Simulation summary

KAlS2 (space group I-4m2); r2SCANh; net magnetic moment 0.00 μB per atom
LiSiN (space group Cmcm); r2SCAN+rVV10; net magnetic moment 0.00 μB per atom
Zr2V3N3 (space group C2); PBE; net magnetic moment 0.00 μB per atom
MnBrCl (space group Pnma); r2SCAN+U; net magnetic moment 0.00 μB per atom